Q: What does PBEsol+D3(BJ) give for SnS2 (space group I-42d)?
A: The calculated lowest direct bandgap is 1.724 eV.
When SnS2 (CdI2 type (C6), P-3m1) is measured, the smallest direct gap is 2.88 eV (direct transition, optical absorption).